DFT results

MgAlB5C3 (Pm, no. 6)
functional: HSE06
net magnetization: 0.00 μB per atom